Compound  Symmetry  System  Method  Result  experiment
LaCu2Si2  I4/mmm  -  r2SCAN meta-GGA  mass density 6.29 g/cm^3; E_compound − E_competing phases -60 meV atom⁻¹; cohesion energy 4.83 eV/atom; DOS at the Fermi level 0.28 per eV per atom  -
Ca2SbBr  No. 225  -  r2SCAN meta-GGA  mass density 4.12 g/cm^3  -
BaTh4IrPt4  No. 63  -  r²SCAN+rVV10  mass density 13.55 g/cm^3; E_compound − E_competing phases 8 meV atom⁻¹; cohesion energy 7.12 eV/atom; DOS at the Fermi level 0.63 per eV per atom  -
LiTbCl4  No. 88  -  r²SCAN+rVV10  mass density 3.83 g/cm^3; E_compound − E_competing phases 11 meV atom⁻¹  -
HfTe3  No. 11  -  rev-vdW-DF2  mass density 8.08 g/cm^3; E_compound − E_competing phases -7 meV atom⁻¹; DOS at the Fermi level 0.34 per eV per atom  -
GaOCl  No. 29  -  r2SCAN meta-GGA  mass density 3.27 g/cm^3; E_compound − E_competing phases -14 meV atom⁻¹; cohesion energy 4.08 eV/atom  -
Ca2PbI6  No. 162  -  rev-vdW-DF2  mass density 4.73 g/cm^3; E_compound − E_competing phases -1 meV atom⁻¹  -
Ni6InSb  No. 123  -  r2SCAN meta-GGA  mass density 9.73 g/cm^3; E_compound − E_competing phases 28 meV atom⁻¹; cohesion energy 4.20 eV/atom; DOS at the Fermi level 0.55 per eV per atom  -
HgFe12O13Cl12  No. 6  -  r²SCAN+U  mass density 2.84 g/cm^3; E_compound − E_competing phases 27 meV atom⁻¹  -
mertieite-II (Pd8Sb3)  -  -  r2SCAN meta-GGA  mass density 10.98 g/cm^3; E_compound − E_competing phases -7 meV atom⁻¹; cohesion energy 4.13 eV/atom; DOS at the Fermi level 0.35 per eV per atom  -
Zn4Te3Se  P-43m  -  r²SCAN+D4  mass density 5.61 g/cm^3; E_compound − E_competing phases 18 meV atom⁻¹  -
SrInS2F  No. 59  -  r²SCAN+rVV10  mass density 4.36 g/cm^3; cohesion energy 4.42 eV/atom  -
CaSc2S4  Fd-3m  -  r2SCAN meta-GGA  mass density 2.56 g/cm^3; E_compound − E_competing phases 75 meV atom⁻¹; cohesion energy 5.34 eV/atom  -
CuZn4  No. 156  -  r2SCAN meta-GGA  mass density 8.03 g/cm^3; E_compound − E_competing phases 51 meV atom⁻¹; cohesion energy 1.98 eV/atom; DOS at the Fermi level 0.24 per eV per atom  -
MnBrCl  No. 156  -  r²SCAN+rVV10  mass density 3.86 g/cm^3; E_compound − E_competing phases 7 meV atom⁻¹; cohesion energy 3.52 eV/atom  -
LaH2  No. 164  -  r²SCAN+rVV10  mass density 4.92 g/cm^3; E_compound − E_competing phases 350 meV atom⁻¹; cohesion energy 3.37 eV/atom; DOS at the Fermi level 0.39 per eV per atom  LaH2 (fcc, Fm-3m): density = 5.14 g/cm³
Mg2AlTaO6  No. 146  -  r2SCAN meta-GGA  mass density 5.83 g/cm^3; cohesion energy 6.32 eV/atom  -
Ca3V2O8  C2/c  -  r2SCAN meta-GGA  mass density 3.48 g/cm^3; E_compound − E_competing phases -11 meV atom⁻¹; cohesion energy 6.02 eV/atom  Ca3V2O8 (R3c): density = 3.177 g/cm³ (X-ray density)
CsPdSi  No. 12  -  r2SCAN meta-GGA  mass density 3.74 g/cm^3; E_compound − E_competing phases -6 meV atom⁻¹; cohesion energy 3.55 eV/atom; DOS at the Fermi level 0.35 per eV per atom  -
ThNTe  No. 139  spin polarization neglected  r²SCAN+rVV10  mass density 8.34 g/cm^3; cohesion energy 6.29 eV/atom  -
CsMgI3  No. 194  -  r²SCAN+rVV10  mass density 4.46 g/cm^3; E_compound − E_competing phases -17 meV atom⁻¹; cohesion energy 2.87 eV/atom  -
Nd2NiIrC4  No. 25  -  r2SCAN meta-GGA  mass density 8.78 g/cm^3; E_compound − E_competing phases 16 meV atom⁻¹; DOS at the Fermi level 0.24 per eV per atom  -
ErBiO3  No. 62  -  r2SCAN meta-GGA  mass density 9.20 g/cm^3; E_compound − E_competing phases 94 meV atom⁻¹  -
NbIO6  No. 149  -  r²SCAN+rVV10  mass density 4.49 g/cm^3; E_compound − E_competing phases 194 meV atom⁻¹; cohesion energy 4.39 eV/atom  -